Computed values

Si2CN4 [No. 41], In_C defect by DD-RSH-CAM → closest indium–nitrogen distance, charge state 0 1.85 angstrom, off-centre displacement of the In atom at charge 0 0.24 angstrom, closest indium–nitrogen distance, charge state -1 1.86 angstrom, off-centre displacement of the In atom at charge -1 0.88 angstrom, closest indium–nitrogen distance, charge state -2 1.98 angstrom, off-centre displacement of the In atom at charge -2 1.22 angstrom